DFT results

With rev-vdW-DF2, we obtain for Al(CH3)2Cl* → Al(CH3)Cl* + CH3* on D0₂₃ ZrAl3(110) (Al-terminated) (remark: this method missed its lab check; no saddle, as the path falls straight to the products; the top lies below the separated reactants or products) a forward barrier on the proposed reaction coordinate, measured from the adsorbed reactant of -0.05 eV and a peak energy of the proposed reaction pathway with respect to the gaseous reactant of -1.52 eV. With HSE06-D3(BJ)//r²SCAN+rVV10, we obtain for the reaction O-H* + O-Zr(NMe2)3* → (O)2Zr(NMe2)2* + HNMe2 (later ligand exchange; following O-H* + Zr(NMe2)4 → O-Zr(NMe2)3* + HNMe2; the grafted Zr is bonded to two O of the surface) on hydroxylated m-HfO2(-111), OH_t = 2.3 nm⁻² and OH_br = 2.3 nm⁻² (t = terminal, br = bridging) (lateral cell area of 1.31 nm²) (remark: r2SCAN+rVV10 missed its lab check on barriers; other bonds change too; the path ends above the lowest product, and the step's own rise may be far lower) an overall barrier height, largest energy difference between any state and a later, higher one, counting desorption of 1.96 eV. With LAK on r²SCAN geometries, we obtain for an O atom (bonded to 1 In, 1 Ga and 2 Zn; 3.37 Å from the defect) at two interstitial H from a split H2 (charge 0; as one H on metal and a hydroxyl; the metals nearest to either H are Zn at 1.6 Å, Ga at 2.4 Å, Zn at 2.5 Å, Ga at 2.6 Å and Zn at 2.7 Å) in amorphous InGaZnO4 of low density (5.53 g/cm³) (remark: such values missed their lab check; a learned potential made the glass) a ¹⁷O quadrupole coupling constant (C_Q) of 3.81 MHz. Calculations on an O atom (bonded to 2 In, 1 Ga and 1 Zn; 2.83 Å from the defect) at interstitial H (charge -1; as a hydroxyl; nearest metals Ga at 2.3 Å, In at 2.6 Å, In at 2.8 Å, In at 2.8 Å and Ga at 3.0 Å) in non-crystalline In–Ga–Zn oxide with [In]:[Ga]:[Zn] = 3:1:2 with HSE06 on r²SCAN geometries (remark: such values missed their lab check; a learned potential made the glass; it may ionize in a larger cell; metals trap two of the electrons, and in HSE06 such forms are almost never as stable as charge +1) yield a ¹⁷O quadrupole coupling constant (C_Q) of 2.92 MHz. With dielectric-dependent r²SCAN hybrid on r²SCAN geometries, we obtain for Ni interstitial at the Ga core of the perfect 60° dislocation in Ga1 P1 (F-43m, #216) (Burgers vector 1/2⟨110⟩, line along ⟨110⟩, glide plane (111), core structure: glide set, with a 5/7 ring and a single period, one defect per 15.4 Å of line) (remark: the same calculation in r2SCAN missed its lab check in Si) a dislocation binding energy of the defect with charge 0, positive if attractive of 0.70 eV. With HSE06-D3(BJ)//r²SCAN+rVV10, we obtain for the reaction O-H* + O-Al(OH)2* → (O)2Al(OH)* + H2O (condensation; following O-H* + AlMe3 → O-AlMe2* + CH4 and then O-AlMe2* + H2O → O-AlMe(OH)* + CH4 and then O-AlMe(OH)* + H2O → O-Al(OH)2* + CH4; the grafted Al is bonded to one O and one OH of the surface) on amorphous SiO2 surface with 4.1 OH groups per square nanometer (lateral cell size 1.45 nm²) (remark: one patch of a glass that a learned potential made) a lowest unoccupied eigenvalue of the final-state slab (E_vac = 0, any gas-phase product removed) of -1.89 eV. With harmonic transition-state theory on rev-vdW-DF2, we obtain for the reaction WF6* → WF5* + F* on Si-terminated tetragonal WSi2(112) precovered with 3.2 N(CH3)2 per nm² (1.24 nm² cell) (remark: this method missed its lab check on clean surfaces' barriers; any barrier to entering the layer is left out; may be too fast, as any rise to the separated fragments isn't counted) a base-10 logarithm of the reaction probability per incident gas molecule at 300 °C, if not blocked by the layer of 0.0. With LDA + Kubo-Greenwood on PBEsol geometries, we obtain for antisite mixing between the sublattices of Al3 Y1 (P6_3/mmc, #194) (long-range order parameter S = 0.75, with 1 fully ordered and 0 fully disordered, static lattice, directionally averaged) (remark: not checked against measurements; the lattice partly rebuilt itself on relaxing) an electrical resistivity in the T → 0 limit of 103 μΩ cm. Calculations on a Ga atom (bonded to 4 O at 1.84 to 1.90 Å) in indium gallium oxide (amorphous, 2 In per 1 Ga) (pristine, quenched model 5) with HSE06 on r²SCAN geometries (remark: such values missed their lab check; a learned potential made the glass) yield a C_Q (e²qQ/h) of ⁷¹Ga of 16.6 MHz. Calculations on gaseous Ti2(hmds)2(C3H9NSi)2(NMe2)2 (C3H9NSi has SMILES C[Si](C)(C)[N-2]) (of the crystal in space group C2/c, Z = 2 (primitive cell)) with r²SCAN on an unrelaxed geometry taken from a crystal yield an energy of S = 1 above S = 0 of 229 kJ/mol, an energy of S = 2 above S = 0 of 569 kJ/mol and an energy of S = 3 above S = 0 of 989 kJ/mol. Calculations on an O atom (bonded to 2 Ga and 1 Zn at 1.81 to 2.03 Å) in gallium zinc oxide (amorphous, 2 Ga per 1 Zn) (pristine, quenched model 7) with r²SCAN (remark: such values missed their lab check; a learned potential made the glass) yield a ¹⁷O quadrupole coupling constant (C_Q) of -4.40 MHz and a ηQ of 0.74. Calculations on an O atom (bonded to 1 In and 3 Zn; 2.62 Å from the defect) at an O vacancy holding one H (charge +1; as H on metal; the missing O was bonded to 4 Zn; nearest metals Zn at 1.8 Å, Zn at 1.8 Å, Zn at 2.0 Å, Zn at 2.4 Å and Zn at 3.1 Å) in amorphous In-Zn oxide (In:Zn = 1:2) with r²SCAN (remark: such values missed their lab check; a learned potential made the glass) yield a ¹⁷O quadrupole coupling constant (C_Q) of -3.27 MHz and a ηQ of 0.89. Calculations on a Ga atom (with a share of the trapped electrons; neighbours O at 1.89, 1.91 and 2.01 Å; nearest metal Ga at 2.60 Å; 1.58 Å from the defect) at an O vacancy with one H 2.1 Å away (charge -1; as H on metal; the missing O was bonded to 1 In and 2 Ga; the metals nearest to the vacant site are Ga at 1.6 Å, Ga at 1.6 Å, In at 2.3 Å, Ga at 3.5 Å and Ga at 3.8 Å) in non-crystalline In–Ga–Zn oxide with [In]:[Ga]:[Zn] = 2:3:1 with r²SCAN (remark: such values missed their lab check; a learned potential made the glass; metals trap two of the electrons, and in HSE06 such forms are almost never as stable as charge +1) yield a C_Q (e²qQ/h) of ⁷¹Ga of -22.0 MHz and a ηQ of 0.83. Calculations on rock salt ZnS with Mg on 41.7% of the cation sites (stress-free, one quasi-random Zn28Mg20S48 cell) with r²SCAN+rVV10 yield a mean net Bader charge of Zn of 1.06 e, a mean net Bader charge of Mg of 1.70 e and a mean net Bader charge of S of -1.33 e. With r²SCAN+rVV10, we obtain for a shorted capacitor of polar (Pca21) Hf0.5Zr0.5O2 (001) between VO2-ended SrVO3(001) electrodes (8 cation planes thick, ordered alloy, cubic perovskite SrVO3 strained to fit the film, abrupt single-domain model, polarization counted from cubic fluorite) (remark: this method missed its lab check; the electrode is strained by up to 6.8%; an electrode reconstructed; sensitive to spin; includes any change in the interface's bonding) an n-type SBH difference between polarization states (away from minus toward the electrode) of -0.34 eV and an eff. screening length of -0.026 Å. Calculations on a Ga_i-Cd_Ga pair in Ga1 N1 (charge +1, spin 1/2, about Cs symmetry, nucleus: N with 5 Ga at 2.00 to 2.17 Å, 2.02 Å from the atom with the most spin, mean of 2 alike) with PBEsol on HSE06 geometries (remark: this charge is never the stable one) yield an isotropic hyperfine parameter A_iso of ¹⁴N of 36.3 MHz, a ¹⁴N dipolar HFCC A_dip (A∥ = A_iso + 2A_dip) of 2.47 MHz, a ¹⁴N NQCC of 0.70 MHz and a net unpaired spin inside the atomic Voronoi polyhedron of 0.059 electrons. Calculations on an O atom (bonded to 3 In; 2.99 Å from the defect) at an O vacancy (charge +2; the missing O was bonded to 2 In and 2 Ga; nearest metals Ga at 2.0 Å, Ga at 2.1 Å, In at 2.4 Å, In at 2.5 Å and Ga at 3.2 Å) in amorphous In-Ga oxide (In:Ga = 1:1) with LAK on r²SCAN geometries (remark: such values missed their lab check; a learned potential made the glass) yield a ¹⁷O quadrupole coupling constant (C_Q) of 3.98 MHz. With LAK on r²SCAN+rVV10 geometries, we obtain for 2H-phase MoS2 (P63/mmc) with 12.5% substitution of Zr for Mo (dopant density 2.3×10²¹ cm⁻³) (bulk layered host at its undoped r2SCAN+rVV10 lattice constants, regularly spaced neutral dopants, without spin-orbit effects) (remark: not checked against measurements) a doping-induced shift of the lowest VBM-derived level of -0.668 eV, a spectral weight of the lowest VBM-derived level of 15 %, a valence band edge shift due to doping (second split component from the bottom) of 0.337 eV and a VBM spectral weight (second split component from the bottom) of 81 %. With r²SCAN, we obtain for a Ga atom (bonded to 4 O; 3.86 Å from the defect) at an O vacancy (charge 0; the missing O was bonded to 4 Zn; nearest metals Zn at 1.6 Å, Zn at 1.9 Å, Zn at 1.9 Å, Zn at 3.0 Å and In at 3.6 Å) in non-crystalline In–Ga–Zn oxide with [In]:[Ga]:[Zn] = 1:1:4 (remark: such values missed their lab check; a learned potential made the glass) a C_Q (e²qQ/h) of ⁷¹Ga of 15.5 MHz and a ηQ of 0.61. Calculations on an O atom (bonded to 1 In, 1 Ga and 2 Zn; 3.94 Å from the defect) at interstitial H (charge -1; as H on metal; nearest metals Ga at 1.6 Å, Ga at 2.7 Å, Zn at 2.7 Å, Zn at 3.0 Å and Zn at 3.3 Å) in non-crystalline In–Ga–Zn oxide with [In]:[Ga]:[Zn] = 1:2:1 with r²SCAN (remark: such values missed their lab check; a learned potential made the glass; usually not the lowest form at this charge) yield a ¹⁷O quadrupole coupling constant (C_Q) of -2.90 MHz and a ηQ of 0.89. Calculations on a Tc_Ti center in rutile TiO2 (P4_2/mnm, #136) (charge +1, spin 1, about C2 symmetry, nucleus: Ti with 6 O at 1.91 to 2.07 Å, 3.63 Å from the atom with the most spin, mean of 2 alike) with PBEsol on HSE06 geometries yield a net unpaired spin inside the atomic Voronoi polyhedron of 0.019 electrons. Calculations on the gas-phase protolysis TiCpCl3 + N2H4 → Ti(NH2NH)CpCl2 + HCl with ωB97M-V//ωB97X-D3(BJ) (remark: this method missed its lab check on activation energies; one step's saddle wasn't found in DFT) yield a H(TS) − ΣH(isolated starting reactants) at 298 K for step 1 of 2 on the singlet path of 1.9 kJ/mol. With harmonic transition-state theory on optB88-vdW//rev-vdW-DF2, we obtain for the reaction HMe-amd* → Me-amd* + H* on Al-terminated NiAl(100) (HMe-amd: N,N'-dimethylacetamidine, Me-amd: N,N'-dimethylacetamidinate) (remark: the same calculation in rev-vdW-DF2 missed its lab check on barriers) a base-10 logarithm of the forward reaction rate constant in s⁻¹ at 200 °C of 4.6, a base-10 logarithm of the forward reaction rate constant in s⁻¹ at 300 °C of 6.2, a base-10 logarithm of the forward reaction rate constant in s⁻¹ at 400 °C of 7.3, a log10 of the reverse reaction rate per site in s⁻¹ at unit coverages and 300 °C of 0.5 and a log₁₀ of the surface reaction probability per collision from the gas phase at 300 °C of 0.0. Calculations on the aqueous conversion of [Zn(NO3)3(H2O)3]⁻ (octahedral, singlet, ligand bound by 3 O) to [Zn(NO3)3(H2O)2]⁻ (octahedral, singlet, ligand bound by 4 O) (balanced by liquid water; ligand, in any protonation state: nitrate) with PBE0-D3(BJ)/SMD//B3LYP-D4 with no outer waters (remark: not checked against measurements) yield a standard Gibbs energy difference (products − reactants) at 25 °C of -2.0 kJ/mol.